Simulation summary

At the HSE06 on r2SCAN geometries level, a Ga atom (bonded to 4 O at 1.83 to 1.87 Å) (the lower in coupling of 2 such) in non-crystalline Ga-Zn oxide of metal composition Ga:Zn = 5:1 (defect-free, quenched sample 8) (remark: such values missed their lab check; a learned potential made the glass) shows a gallium-71 quadrupolar coupling C_Q of -9.0 MHz.

At the r2SCAN level, a Ga atom (bonded to 4 O; 3.76 Å from the defect) at an O vacancy (charge +2; the missing O was bonded to 2 Ga and 1 Zn; nearest metals Zn at 1.9 Å, Ga at 1.9 Å, Ga at 3.0 Å, Zn at 3.3 Å and Ga at 3.5 Å) in non-crystalline Ga-Zn oxide of metal composition Ga:Zn = 2:1 (remark: such values missed their lab check; a learned potential made the glass) shows a gallium-71 quadrupolar coupling C_Q of -15.7 MHz and an EFG tensor asymmetry of 0.31.

According to LAK on r2SCAN geometries, a Ga atom (bonded to 4 O; to 5 O without the defect; 3.00 Å from the defect) at interstitial H (charge -1; as H on metal; nearest metals In at 1.9 Å, In at 2.0 Å, Ga at 3.0 Å, Ga at 3.2 Å and In at 3.4 Å) in In-Ga-Zn oxide (amorphous, 2:3:1 metal atomic ratio) (remark: such values missed their lab check; a learned potential made the glass; the structure isn't a minimum in HSE06; usually not the lowest form at this charge) has a gallium-71 quadrupolar coupling C_Q of -13.5 MHz.

At the HSE06 on r2SCAN geometries level, a Ga atom (bonded to 4 O; 3.43 Å from the defect) at interstitial H (charge -1; as a hydroxyl; nearest metals Zn at 2.4 Å, Zn at 2.4 Å, Zn at 2.5 Å, Zn at 2.6 Å and Ga at 2.7 Å) in non-crystalline Ga-Zn oxide of metal composition Ga:Zn = 1:1 (remark: such values missed their lab check; a learned potential made the glass; metals trap two of the electrons; includes a lasting rearrangement of the glass) shows a gallium-71 quadrupolar coupling C_Q of 35.9 MHz.

At the r2SCAN level, a Ga atom (bonded to 4 O; 2.11 Å from the defect) at an O vacancy with two H 4.0 and 5.8 Å away (charge +2; as one H on metal and a hydroxyl; the missing O was bonded to 3 Ga; the metals nearest to the vacant site are Ga at 2.1 Å, Ga at 2.2 Å, Ga at 2.6 Å, Ga at 2.8 Å and Ga at 3.0 Å) in non-crystalline In-Ga oxide of metal composition In:Ga = 1:5 (remark: such values missed their lab check; a learned potential made the glass; includes a lasting rearrangement of the glass; the sign means little, as η is near 1) shows a gallium-71 quadrupolar coupling C_Q of 20.3 MHz and an EFG tensor asymmetry of 0.94.

At the HSE06 on r2SCAN geometries level, a Ga atom (bonded to 4 O at 1.82 to 1.86 Å) (the 2nd highest in coupling of 3 such) in amorphous In-Ga-Zn oxide (In:Ga:Zn = 1:4:1) (defect-free, quenched sample 5) (remark: such values missed their lab check; a learned potential made the glass) shows a gallium-71 quadrupolar coupling C_Q of 13.5 MHz.

According to HSE06 on r2SCAN geometries, a Ga atom (bonded to 5 O; 3.85 Å from the defect) at an O vacancy (charge 0; the missing O was bonded to 3 In and 1 Ga; nearest metals In at 1.7 Å, Ga at 2.1 Å, In at 2.3 Å, In at 2.4 Å and Ga at 3.0 Å) in amorphous In-Ga oxide (In:Ga = 1:2) (remark: such values missed their lab check; a learned potential made the glass) has a gallium-71 quadrupolar coupling C_Q of 17.1 MHz.

According to r2SCAN, a Ga atom (bonded to 5 O at 1.88 to 2.01 Å) in In-Ga-Zn oxide (amorphous, 1:2:1 metal atomic ratio) (defect-free, quenched sample 5) (remark: such values missed their lab check; a learned potential made the glass) has a gallium-71 quadrupolar coupling C_Q of 20.0 MHz and an EFG tensor asymmetry of 0.04.

According to r2SCAN, a Ga atom (bonded to 4 O; to 5 O without the defect; 2.10 Å from the defect) at an O vacancy (charge +2; the missing O was bonded to 3 Ga; nearest metals Ga at 1.7 Å, Ga at 2.1 Å, Ga at 2.8 Å, Ga at 3.1 Å and Ga at 3.6 Å) in Ga2O3 (amorphous) (remark: such values missed their lab check; a learned potential made the glass; includes a lasting rearrangement of the glass) has a gallium-71 quadrupolar coupling C_Q of -12.9 MHz and an EFG tensor asymmetry of 0.41.